First-principles data

Calculations on SrGa2Te4 (I422) with r2SCAN+rVV10 yield a 4s-projected electron count per Ga site in the occupied bands of 1.2, a centroid of the occupied Ga 4s PDOS (E_VBM = 0) of -6.62 eV, a 4p-projected electron count per Ga site in the occupied bands of 1.9, a 5s-projected electron count per Te site in the occupied bands of 1.7, a centroid of the occupied Te 5s PDOS (E_VBM = 0) of -10.52 eV and a 5p-projected electron count per Te site in the occupied bands of 4.5.
Calculations on PtZnSi (No. 62) with DFT-r2SCAN yield a 5d-projected electron count per Pt site in the occupied bands of 9.1, an EF-referenced center of mass of the occupied Pt 5d partial DOS of -4.86 eV, a 3d-projected electron count per Zn site in the occupied bands of 10, an EF-referenced center of mass of the occupied Zn 3d partial DOS of -7.94 eV, a 3p-projected electron count per Si site in the occupied bands of 3.1 and an EF-referenced center of mass of the occupied Si 3p partial DOS of -4.99 eV.
Calculations on Y8CuIn3 (No. 186) with DFT-r2SCAN yield a 4d-projected electron count per Y site in the occupied bands of 2.0, an EF-referenced center of mass of the occupied Y 4d partial DOS of -1.56 eV, a 3d-projected electron count per Cu site in the occupied bands of 9.6, an EF-referenced center of mass of the occupied Cu 3d partial DOS of -3.39 eV, a 5s-projected electron count per In site in the occupied bands of 1.2 and an EF-referenced center of mass of the occupied In 5s partial DOS of -5.89 eV.
With DFT-r2SCAN, we obtain for BaZnGa3 (I4mm) a 4p-projected electron count per Ga site in the occupied bands of 2.5 and an EF-referenced center of mass of the occupied Ga 4p partial DOS of -2.81 eV.
Calculations on CsRbPb2Sb2 (No. 156) with r2SCAN+rVV10 yield a 6p-projected electron count per Pb site in the occupied bands of 2.5, a centroid of the occupied Pb 6p PDOS (E_VBM = 0) of -2.30 eV, a 5s-projected electron count per Sb site in the occupied bands of 1.7, a centroid of the occupied Sb 5s PDOS (E_VBM = 0) of -8.75 eV, a 5p-projected electron count per Sb site in the occupied bands of 3.7 and a centroid of the occupied Sb 5p PDOS (E_VBM = 0) of -1.91 eV.
With DFT-r2SCAN, we obtain for BaRh3 (R-3m) a 5p-projected electron count per Ba site in the occupied bands of 5.9, an EF-referenced center of mass of the occupied Ba 5p partial DOS of -12.65 eV, a 4d-projected electron count per Rh site in the occupied bands of 8.4 and an EF-referenced center of mass of the occupied Rh 4d partial DOS of -2.10 eV.
With r2SCAN+rVV10, we obtain for C3H4KN7O (No. 4) a 2p-projected electron count per N site in the occupied bands of 3.4, a centroid of the occupied N 2p PDOS (E_VBM = 0) of -3.87 eV, a 1s-projected electron count per H site in the occupied bands of 0.5 and a centroid of the occupied H 1s PDOS (E_VBM = 0) of -6.95 eV.
With r2SCAN+rVV10, we obtain for Ba3AgN (No. 194) a 5p-projected electron count per Ba site in the occupied bands of 6.0, an EF-referenced center of mass of the occupied Ba 5p partial DOS of -14.13 eV, a 4d-projected electron count per Ag site in the occupied bands of 9.9, an EF-referenced center of mass of the occupied Ag 4d partial DOS of -4.59 eV, a 2p-projected electron count per N site in the occupied bands of 4.7 and an EF-referenced center of mass of the occupied N 2p partial DOS of -2.28 eV.
With DFT-r2SCAN, we obtain for Y9Al3O2 (P-3m1) a 4d-projected electron count per Y site in the occupied bands of 2.0, an EF-referenced center of mass of the occupied Y 4d partial DOS of -1.72 eV, a 3p-projected electron count per Al site in the occupied bands of 2.5, an EF-referenced center of mass of the occupied Al 3p partial DOS of -1.83 eV, a 2p-projected electron count per O site in the occupied bands of 4.9 and an EF-referenced center of mass of the occupied O 2p partial DOS of -6.43 eV.
Calculations on V2FeRh5 (No. 55) with DFT-r2SCAN yield a 3d-projected electron count per V site in the occupied bands of 3.8, an EF-referenced center of mass of the occupied V 3d partial DOS of -2.41 eV, a 3d-projected electron count per Fe site in the occupied bands of 6.5, an EF-referenced center of mass of the occupied Fe 3d partial DOS of -3.13 eV, a 4d-projected electron count per Rh site in the occupied bands of 8.2 and an EF-referenced center of mass of the occupied Rh 4d partial DOS of -3.19 eV.
With DFT-r2SCAN, we obtain for Y2AgSn (Amm2) a 4d-projected electron count per Y site in the occupied bands of 1.9, an EF-referenced center of mass of the occupied Y 4d partial DOS of -1.83 eV, a 4d-projected electron count per Ag site in the occupied bands of 9.7, an EF-referenced center of mass of the occupied Ag 4d partial DOS of -5.23 eV, a 5s-projected electron count per Sn site in the occupied bands of 1.4 and an EF-referenced center of mass of the occupied Sn 5s partial DOS of -7.64 eV.
Calculations on Ti2Co4GaGe (No. 166) with DFT-r2SCAN yield a 3d-projected electron count per Ti site in the occupied bands of 3.0, an EF-referenced center of mass of the occupied Ti 3d partial DOS of -2.54 eV, a 3d-projected electron count per Co site in the occupied bands of 7.9, an EF-referenced center of mass of the occupied Co 3d partial DOS of -2.13 eV, a 4s-projected electron count per Ga site in the occupied bands of 1.2 and an EF-referenced center of mass of the occupied Ga 4s partial DOS of -7.78 eV.